| compound | symmetry | method | result |
|---|---|---|---|
| Tl<sub>2</sub>PbCr<sub>2</sub>O<sub>8</sub> | #166 | r²SCAN | compression modulus 40 GPa |
| Mg<sub>6</sub>Pd<sub>5</sub>As | #71 | r²SCAN | interband imaginary permittivity ε″ at 3 eV 7.5; interband imaginary permittivity ε″ at 5 eV 4.5 |